First-principles data

Formula, Space group, Case, Functional, Remark, Result
rhombohedral MgTe, "R-3m, rhombohedral", "ultrathin sheet, 1L", HSE12, -, EA 2.68 eV
MnFeAu4Pd3, Cm, -, AM05, doubtful: it includes the strain energy of another functional's geometry, formation enthalpy -0.08 eV per atom
tetragonal Sc3PdNi2, "P4/mmm, tetragonal", "(110) face, 9.0 Å slab", LDA, -, density of states within about 0.2 eV of the Fermi energy 0.689 states/eV per atom
orthorhombic Sr3PdP4, "Immm, orthorhombic", -, HSE06, -, computed VBM–CBM gap 0.00 eV
W2S3Te, Cm, "sheet, 1 layer", HSE06+D3(BJ), -, computed minimum vertical band gap 2.083 eV
monoclinic Ba3Pd2Cu2, "C2/m, monoclinic", -, r²SCAN, -, volume 28.3 A^3/atom
orthorhombic SrMg2CrN4, "Pmn2_1, orthorhombic", "(110) face, 8.8 Å slab", HSE06, -, valence band maximum below the vacuum level 3.27 eV
monoclinic InAl2As3, "Cc, monoclinic", "(010) face, 12.3 Å slab", HSE06, -, computed VBM–CBM gap 1.73 eV